First-principles data

Compound & Space group & Case & Theory & Result & measured \\
\hline
Fe$_5$Ge$_2$ & C2/m & (112) slab & r²SCAN+rVV10 & work function 4.7 eV & - \\
CuInSiTe$_4$ & I$\bar{4}$ & - & r²SCAN+rVV10 & bulk elastic modulus 34 GPa & - \\
zircon-type LuVO$_4$ & - & - & HSE06 hybrid DFT & computed energy band gap 4.5 eV & band gap 3.8 eV (single crystal) \\
LiPrS$_2$ & R$\bar{3}$m & - & r2SCAN meta-GGA & rigidity modulus 23 GPa; Young's modulus 60 GPa & - \\